Calculated properties

Within PBEsol ΔSCF on r²SCAN+rVV10 geometries, a C atom (in a molecule with no bond to the surface; bonded to 2 O and C) of intact adsorbed acetic acid on (0001) face of low quartz (α-SiO2), terminated by geminal silanols at 9.7 per nm² (at a coverage of 0.70/nm²) (remark: not checked against measurements; less sure, as electrons probably drifted into a level that the hole pulls down) is found to have a C 1s XPS chemical shift referenced to the C atom bonded to C and 2 O in the free AcOH molecule of 0.27 eV.
Within r²SCAN ΔSCF on r²SCAN+rVV10 geometries, a C atom (bonded to 3 H and O; one of 4 alike) of intact adsorbed Zr(OMe)4 on hydroxylated α-Al2O3(0001), with 15.3 bridging OH per nm² (coverage 0.73 per nm²) (remark: not checked against measurements) is found to have a core-level C 1s binding-energy shift (relative to C bonded to 3 H and O in gaseous Zr(OMe)4) of -1.77 eV, an initial-state part of the C 1s shift (relative to C bonded to 3 H and O in gaseous Zr(OMe)4) of -0.93 eV and a final-state (screening) part of the C 1s shift (relative to C bonded to 3 H and O in gaseous Zr(OMe)4) of -0.84 eV.
A C atom (bonded to 3 H and Si) of intact adsorbed SiMeCl3 on hydroxylated monoclinic HfO2 (-111) facet with 2.3 terminal OH and 2.3 μ-OH groups per nm² (at a coverage of 0.76/nm²) was studied in PBEsol ΔSCF on r²SCAN+rVV10 geometries (remark: not checked against measurements; at best metastable, as a reacted form is lower), where its core-level C 1s binding-energy shift (relative to C bonded to 3 H and Si in gaseous SiMeCl3) equals -1.38 eV.
Within PBEsol ΔSCF on r²SCAN+rVV10 geometries, a C atom (bonded to O, and to N of the surface) of intact adsorbed CO on TiN(111) with NH adsorbed at 100% of the lattice positions that the next N atoms would occupy (at a coverage of 1.08/nm²) (remark: not checked against measurements; an idealized termination; a bond of the surface opens) is found to have a ΔBE(C 1s) vs. C bonded to O in CO(g) (adsorbate-free surface work function Φ added) of -6.07 eV.
A C atom (bonded to H, 2 C and Hf; C-C 1.46 Å, C-Hf 2.42 Å) of intact adsorbed HfCp2Cl2 on hydroxylated (-111) face of monoclinic-phase ZrO2 bearing 4.5 bridging OH groups per square nanometer (at a coverage of 0.75/nm²) was studied in PBEsol ΔSCF on r²SCAN+rVV10 geometries (remark: not checked against measurements; partly dissociated, with a bond stretched by over 18%; at best metastable, as a reacted form is lower; a bond of the surface opens), where its core-level C 1s binding-energy shift (relative to C bonded to H, 2 C and Hf in gaseous HfCp2Cl2) equals -2.36 eV.
Within PBEsol ΔSCF on r²SCAN+rVV10 geometries, a C atom (in C2H6N; bonded to 3 H and N; C-N 1.46 Å) of the adsorbed product of the step Hf(NMe2)4 → Hf(NMe2)3* + NMe2* on O-precovered Ru(0001) (0.25 ML, hcp sites, 2×2) (at a coverage of 0.99/nm²) (remark: not checked against measurements; the product may have lower forms) is found to have a core-level C 1s binding-energy shift (relative to C bonded to 3 H and N in gaseous Hf(NMe2)4, a mean over 8 such atoms, after adding the adsorbate-free surface's work function) of -0.32 eV.
A C atom (bonded to 4 Si at 1.91 to 1.94 Å; 3.1 Å from the defect's centre; 0.5 Å into the 4H-SiC from the interface at the C face (000-1) of 4H-SiC) at a C dangling bond (backed by three Si) with N in place of the C (charge 0; 0.9 Å into the 4H-SiC from the interface at the C face (000-1) of 4H-SiC) in a stack of SiO2 on the polar faces of 4H-SiC was studied in HSE06 ΔSCF (remark: atoms' shifts narrowly missed their lab check; one small model of the interface), where its C 1s XPS peak shift toward higher binding energy relative to the mean line inside defect-free 4H-SiC equals 0.69 eV.
A C atom (in C6H18N3Ti; bonded to 3 H and N; one of 6 alike) of reacted Ti(NMe2)4 (split into C6H18FN3Ti (with F from the slab, with no bond to the surface) and C2H6N (on Si)) on Si(100)-(2×1) with the dangling bond of every dimer atom saturated by one F (at a coverage of 0.85/nm²) was studied in r²SCAN ΔSCF on r²SCAN+rVV10 geometries (remark: not checked against measurements; other products may be lower), where its C 1s BE shift, ref. C bonded to 3 H and N in gaseous Ti(NMe2)4, averaged over 8 such atoms equals 0.62 eV, its initial-state part of the C 1s shift (relative to C bonded to 3 H and N in gaseous Ti(NMe2)4, a mean over 8 such atoms) equals 1.52 eV and its final-state (screening) part of the C 1s shift (relative to C bonded to 3 H and N in gaseous Ti(NMe2)4, a mean over 8 such atoms) equals -0.90 eV.
A C atom (in C2H3O2; bonded to 2 O and C, and to C of the surface) of reacted acetic acid (split into C2H3O2 (on C) and H (on C)) on clean diamond(100)-(2×1) surface with symmetric dimers (at a coverage of 0.99/nm²) was studied in r²SCAN ΔSCF on r²SCAN+rVV10 geometries (remark: not checked against measurements; other products may be lower), where its C 1s XPS chemical shift referenced to the C atom bonded to C and 2 O in the free AcOH molecule equals -2.09 eV, its C 1s BE shift due to initial-state effects (ref. C bound to 2 O and C in AcOH vapour) equals 0.57 eV and its final-state contribution to the C 1s core-level shift relative to C bonded to 2 O and C in gas-phase AcOH equals -2.66 eV.
A C atom (bonded to 1 F at 1.48 Å and 3 Si at 1.88 to 1.90 Å; bonded to the added F; 1.1 Å into the 4H-SiC from the interface at the C face (000-1) of 4H-SiC) at a C dangling bond (backed by three Si) with added F (charge 0; 0.4 Å into the 4H-SiC from the interface at the C face (000-1) of 4H-SiC) in a stack of Al2O3 on (0001) 4H-SiC was studied in r²SCAN ΔSCF on HSE06 geometries (remark: atoms' shifts narrowly missed their lab check; one small model of the interface; includes a wider rearrangement of the stack), where its C 1s XPS peak shift toward higher binding energy relative to the mean line inside defect-free 4H-SiC equals 2.40 eV.
A C atom (bonded to 3 H and C, and to Ti of the surface) of intact adsorbed SiH3(NiPr2) on clean (001) face of TiSi2 in the C54 structure (at a coverage of 0.64/nm²) was studied in r²SCAN ΔSCF on r²SCAN+rVV10 geometries (remark: not checked against measurements; the thin slab distorts; the surface is metastable, as it has a lower form; a bond of the surface opens), where its C 1s binding energy shift with respect to C bound to 3 H and another C in gaseous SiH3(NiPr2) (adsorbate-free surface's work function added) equals -1.47 eV, its initial-state contribution to the C 1s core-level shift relative to C bonded to 3 H and C in gas-phase SiH3(NiPr2) (work function of the adsorbate-free surface added) equals 0.95 eV and its C 1s binding-energy shift due to final-state screening (relative to C with bonds to 3 H and C in SiH3(NiPr2) vapour, after adding the adsorbate-free surface's work function) equals -2.42 eV.
A C atom (bonded to H and 2 C, and to Rh of the surface; one of 4 alike) of intact adsorbed RuCp2 on clean Rh(111) (at a coverage of 1.01/nm²) was studied in RPBE ΔSCF on r²SCAN+rVV10 geometries (remark: not checked against measurements; partly dissociated, with a bond stretched by over 18%; at best metastable, as a reacted form is lower), where its C 1s core-level shift relative to C bonded to H, 2 C and Ru in gas-phase RuCp2 (adsorbate-free surface's work function added) equals -1.31 eV.
A C atom (in CH3; bonded to 3 H, and to Zn of the surface) of the adsorbed product of the step GaMe3 → GaMe2* + Me* on bare w-ZnO(10-10) (at a coverage of 0.75/nm²) was studied in PBEsol ΔSCF on r²SCAN+rVV10 geometries (remark: not checked against measurements; the product may have lower forms), where its C 1s XPS chemical shift vs. gas-phase Ga(CH3)3 (C bonded to 3 H and Ga) equals -1.78 eV.
Within HSE06 ΔSCF on r²SCAN+rVV10 geometries, a C atom (in C5H2F6O2; bonded to 2 C and O) of reacted hexafluoroacetylacetone (enol) (turned into C5H3F6O3 (with OH from the slab, on Ge)) on Ge(100)-(2×1), with one OH and one H on each dimer, and every OH on the same side of the row (coverage 0.78 per nm²) (remark: not checked against measurements; other products may be lower; less sure, as electrons probably drifted into a level that the hole pulls down) is found to have a C 1s BE shift from the C site in an isolated Hhfac molecule coordinated to O and 2 C (adjacent non-hydrogen atoms at 1.31, 1.36 and 1.52 Å) of -2.60 eV.
Within RPBE ΔSCF on r²SCAN+rVV10 geometries, a C atom (in C8H13Pt; bonded to 3 H and C) of the adsorbed product of the step Pt(MeCp)Me3 → Pt(MeCp)Me2* + Me* on clean Cu(111) (at a coverage of 1.14/nm²) (remark: not checked against measurements; the product may have lower forms; the hole is probably overscreened in this small cell; a charge-transfer final state, so the main line may lie higher) is found to have a core-level C 1s binding-energy shift (relative to C bonded to 3 H and C in gaseous Pt(MeCp)Me3, after adding the adsorbate-free surface's work function) of -0.51 eV.
Within HSE06 ΔSCF on r²SCAN+rVV10 geometries, a C atom (in CH3Ga; bonded to 3 H and Ga) of the adsorbed product of the step O-H* + O-GaMe2* → (O)2GaMe* + CH4 (earlier: GaMe3 binds at O-H and loses Me as CH4) on hydroxylated rutile SnO2(110), with 4.7 terminal OH and 4.7 bridging OH per nm² (coverage 0.78 per nm²) (remark: not checked against measurements; the product may have lower forms) is found to have a C 1s XPS chemical shift vs. gas-phase Ga(CH3)3 (C bonded to 3 H and Ga) of -0.48 eV.